{"formula": "tetragonal Mg3BN3 (magnesium boron nitride)", "sg": "P4/mmm", "xc": "HSE06", "calculated VBM–CBM gap [eV]": 1.25}
{"formula": "orthorhombic Hf3Ru4Al", "sg": "Pmmm", "xc": "r2SCAN+SOC", "calculated VBM–CBM gap [eV]": 0.00}
{"formula": "trigonal PtPdTe3Se", "sg": "P3m1", "xc": "HSE06+D3(BJ)", "calculated VBM–CBM gap [eV]": 0.00}
{"formula": "tetragonal Rb2TiCl4Br2(100)", "sg": "I4/mmm", "case": "10.7 Å film", "xc": "PBEsol", "calculated VBM–CBM gap [eV]": 1.84}